GaLaO3 (No. 74), holes; r2SCAN+SOC; Seebeck coefficient S at T = 600 K and doping concentration 1e+18 cm⁻³ 829 uV/K; Seebeck coefficient S at T = 600 K and doping concentration 1e+19 cm⁻³ 631 uV/K; Seebeck coefficient S at T = 600 K and doping concentration 1e+20 cm⁻³ 433 uV/K; Seebeck coefficient S at T = 600 K and doping concentration 1e+21 cm⁻³ 238 uV/K
Tb4N2Se3 (No. 12), at 300 K; DFT (r2SCAN); frequency below which phonons contribute 50% of κ_L in 100 nm grains 65 cm^-1; frequency below which phonons contribute 90% of κ_L in 100 nm grains 187 cm^-1
GeS2 (No. 137); hybrid DFT (HSE06); high-frequency dielectric constant 5.40; n 2.32; optical birefringence 0.235; below-gap reflectance 0.159; electronic polarisability 9.44 Å³ per formula unit [experiment: GeS2 (amorphous): refractive index = 2.2 (at 589 nm)]
K2PbO3 (P63/mcm), at 300 K; DFT (r2SCAN); cubic force at classical thermal amplitudes (% of harmonic) 21; 4ph percentage of the scattering rate of heat-carrying modes 9; tunnelling contribution as a percentage of thermal conductivity 9
Ca3Co(CN)3 (P63/m); DFT (r2SCAN); formation energy from the elements -0.7 eV/atom
CaInAlS4 (Cmcm); DFT (r2SCAN); Ca RMS displacement per axis at 0 K 0.054 angstrom; In RMS displacement per axis at 0 K 0.043 angstrom; Al RMS displacement per axis at 0 K 0.053 angstrom; S RMS displacement per axis at 0 K 0.057 angstrom
GaAuS2 (No. 9), at 600 K; DFT (r2SCAN); median group speed of heat-carrying modes in the direction of poorest heat conduction 1.2 km s⁻¹; median phonon scattering time for heat-carrying modes in the direction of poorest heat conduction 19 ps
InBiBa2Se5 (No. 36); r2SCAN+SOC; relaxation-time-normalized electrical conductivity of the undoped crystal parallel to the a axis at 900 K 0.0039 ×10¹⁸ per Ω m s; intrinsic electrical conductivity in the b direction divided by the relaxation time at 900 K 0.00029 ×10¹⁸ per Ω m s; intrinsic σ/τ along c at 900 K 0.0014 ×10¹⁸ per Ω m s
Ta3N5 (Cmcm); r2SCAN+SOC; Seebeck coefficient S (undoped, DOS scattering, 900 K) -407 uV/K
perovskite GaYO3 (No. 62); DFT (r2SCAN); Fröhlich coupling constant α for electrons 1.76; conduction-band polaron binding energy 132 meV; polaronic electron mass 0.66 mₑ; Fröhlich electron-phonon coupling parameter for holes 4.34; E_bind of the hole polaron 342 meV; average energy of the polar longitudinal-optic modes 74 meV
BaNi3V2O10H2 (No. 166); r2SCAN+U; computed smallest valence-to-conduction band separation at the same k-point 2.75 eV
NbLaSr2N4 (No. 31), at 600 K; DFT (r2SCAN); cubic force at classical thermal amplitudes (% of harmonic) 20; 4ph percentage of the scattering rate of heat-carrying modes 7; tunnelling contribution as a percentage of thermal conductivity 10
NdCsS2 (No. 166), conduction-band electrons; hybrid DFT (HSE06); (PF/τ)_max (300 K) 11 ×10¹⁰ W/(m K² s); (PF/τ)_max (600 K) 31 ×10¹⁰ W/(m K² s); (PF/τ)_max (900 K) 54 ×10¹⁰ W/(m K² s)
NiMnCr2O6 (R3); r2SCAN+U and HSE06; band center of the strongest IR absorption 535 cm^-1; intensity of the strongest infrared line 3918 km/mol; sum of infrared (IR) band intensities 7476 km/mol; wavenumber of the highest-lying longitudinal polar phonon 703 cm^-1
ZnMnO2 (I-42d), at 300 K; r2SCAN+U; lattice contribution to the thermal conductivity parallel to a 26 W/m-K; κ_L,b 26 W/m-K; phonon thermal conductivity parallel to c 26 W/m-K
AlSiTe (No. 166), holes; r2SCAN+SOC (remark: The undoped crystal's own electrons and holes change the coefficient by 10 μV/K or more up to 10¹⁸ per cm³ at 900 K, and the second set's often at heavier doping and lower temperature too. Those values hang on the gap, and on giving electrons and holes the same relaxation time. r2SCAN usually makes a gap too narrow. HSE06 gives these bands a gap of 1.44 eV); Seebeck coefficient S at T = 600 K and doping concentration 1e+18 cm⁻³ 500 uV/K; Seebeck coefficient S at T = 600 K and doping concentration 1e+19 cm⁻³ 304 uV/K; Seebeck coefficient S at T = 600 K and doping concentration 1e+20 cm⁻³ 130 uV/K